[transition-state theory on r2SCAN+rVV10] amorphous SiO₂ surface bearing 4.1 OH groups per nm², reaction O-[C10H23Si]* + Ru(EtCp)2 → O-Ru(EtCp)* + [C10H23Si]EtCp (Ru(EtCp)2 = bis(ethylcyclopentadienyl)ruthenium) at a full inhibitor layer of (dimethylamino)dimethyl(octyl)silane (bound by SiMe2(nOct)(NMe2) + H* → SiC10H23* + C2H7N; 2.8 per nm²), surface cell area 1.45 nm², p = 10 Pa (remark: not checked against measurements; a structure isn't fully relaxed; from a constrained structure, not a true saddle; one patch of a glass that a learned potential made; the final products' energy is unknown; the slab has a lower form; with estimated vibrations): log10 of the net rate per site in s⁻¹ at 150 °C, ignoring competing reactions = -58.0, log10 of the net rate per site in s⁻¹ at 250 °C, ignoring competing reactions = -47.6, log10 of the net rate per site in s⁻¹ at 350 °C, ignoring competing reactions = -40.4
[transition-state theory on optB88-vdW//r2SCAN+rVV10] bare Cu(111), reaction Ru(chd)(CO)3 → Ru(CO)3* + chd* (Ru(chd)(CO)3 = tricarbonyl(1,3-cyclohexadiene)ruthenium) at a full inhibitor layer of 3-hexyne (bound by hexyne → C6H9* + ½ H2; 2.7 per nm²), less one molecule per cell,, 1.48 nm² cell, gas at 10 Pa (remark: not checked against measurements; a by-product's leaving isn't counted; from a constrained structure, not a true saddle; the inhibitors move aside, over an unknown barrier; the product can fall back, so it assumes a further step that takes 1 s; the top may be a constrained point on the way into the layer; with estimated vibrations): log10 of the net rate per site in s⁻¹ at 150 °C, ignoring competing reactions = -0.9, log10 of the net rate per site in s⁻¹ at 250 °C, ignoring competing reactions = -3.1, log10 of the net rate per site in s⁻¹ at 350 °C, ignoring competing reactions = -4.7
[transition-state theory on ωB97M-V//r2SCAN+rVV10] hydroxyl-covered (-111) face of monoclinic-phase HfO₂ with 2.3 singly coordinated and 2.3 bridging OH species per nm², reaction [C6H5N]H* + Ru(EtCp)2 → [C6H5N]Ru(EtCp)* + EtCpH (Ru(EtCp)2 = bis(ethylcyclopentadienyl)ruthenium) at a full inhibitor layer of aniline (bound by aniline + OH* → C6H6N* + H2O; 4.6 per nm²), surface cell area 1.31 nm², p = 10 Pa (remark: not checked against measurements; from a constrained structure, not a true saddle; the final products' energy is unknown; with estimated vibrations): log10 of the net rate per site in s⁻¹ at 150 °C, ignoring competing reactions = -121.6, log10 of the net rate per site in s⁻¹ at 250 °C, ignoring competing reactions = -98.6, log10 of the net rate per site in s⁻¹ at 350 °C, ignoring competing reactions = -82.9
[transition-state theory on r2SCAN+rVV10] pristine W(110), reaction AlMe3 → C3H8Al* + H* (by C-H scission; AlMe3 = trimethylaluminium) at a full inhibitor layer of butanethiol (bound by BuSH → C4H9S* + ½ H2; 6.1 per nm²), surface cell area 1.48 nm², p = 10 Pa (remark: not checked against measurements; a higher saddle may lie on the way; the inhibitors move aside, over an unknown barrier; with estimated vibrations): lg(A/s⁻¹) for the forward reaction of the adsorbed reactant, T = 250 °C = 9.7
[transition-state theory on rev-vdW-DF2//r2SCAN+rVV10] clean TiN(100), MoCl5 adsorbed on a full inhibitor layer of acetone (bound by acetone → C3H5O* + ½ H2; 3.4 per nm²), less one molecule per cell,, surface cell area 1.78 nm², p = 10 Pa (remark: not checked against measurements; with estimated vibrations): log10 of the equilibrium site occupancy (fraction of sites) by the intact molecule at 400 °C, neglecting reactions = 0.0
[transition-state theory on optB88-vdW//r2SCAN+rVV10] clean (001) surface of C54-TiSi₂, H2 adsorbed on a full inhibitor layer of aniline (bound by aniline → C6H6N* + H*; 4.5 per nm²), surface cell area 1.57 nm², p = 10 Pa (remark: r2SCAN+rVV10 missed its lab check on layers' densities and losses; the slab has a lower form): log10 of the equilibrium site occupancy (fraction of sites) by the intact molecule at 250 °C, neglecting reactions = -9.6
[transition-state theory on r2SCAN+rVV10] amorphous Al₂O₃ surface bearing 7.2 OH groups per nm², reaction O-H* + WF6 → O-WF5* + HF at a full inhibitor layer of (dimethylamino)trimethylsilane (bound by SiMe3(NMe2) + H* → SiC3H9* + C2H7N; 2.7 per nm²), surface cell area 1.11 nm², p = 10 Pa (remark: not checked against measurements; one patch of a glass that a learned potential made; the slab has a lower form; with estimated vibrations): log10 of the net rate per site in s⁻¹ at 250 °C, ignoring competing reactions = -10.1, log10 of the net rate per site in s⁻¹ at 400 °C, ignoring competing reactions = -8.0, log10 of the net rate per site in s⁻¹ at 550 °C, ignoring competing reactions = -6.6
[transition-state theory on r2SCAN+rVV10] pristine Ru(0001), reaction CoCp2 → Co(C5H5)* + C5H5* (CoCp2 = bis(cyclopentadienyl)cobalt) at a full inhibitor layer of acetic acid (bound by AcOH → C2H3O2* + ½ H2; 7.6 per nm²), surface cell area 1.57 nm², p = 10 Pa (remark: not checked against measurements; an inhibitor lifts off the surface, over an unknown barrier; from a constrained structure, not a true saddle; includes a rearrangement of the surface; the final products' energy is unknown; the inhibitors move aside, over an unknown barrier; with estimated vibrations): log10 of the net rate per site in s⁻¹ at 150 °C, ignoring competing reactions = -55.0, log10 of the net rate per site in s⁻¹ at 250 °C, ignoring competing reactions = -44.8, log10 of the net rate per site in s⁻¹ at 350 °C, ignoring competing reactions = -37.7